Computed values

| compound | method | remark | result |
|---|---|---|---|
| amorphous SnO2 | r²SCAN+rVV10 | a learned potential made the glass | mean Born charge (O) -2.05 e; mean Born charge (Sn) 4.11 e |
| a-Si23Ca8.5B5.6O62.9 | r²SCAN+rVV10 | a learned potential made the glass | mean Born charge (B) 2.17 e; mean Born charge (Ca) 2.34 e; mean Born charge (O) -1.66 e; mean Born charge (Si) 3.17 e |
| a-Zr24.3Si9O66.7 | r²SCAN+rVV10 | a learned potential made the glass | mean Born charge (O) -2.33 e; mean Born charge (Si) 3.63 e; mean Born charge (Zr) 5.04 e |
| amorphous Si79Ca21 oxide | r²SCAN+rVV10 | a learned potential made the glass | mean Born charge (Ca) 2.31 e; mean Born charge (O) -1.66 e; mean Born charge (Si) 3.16 e |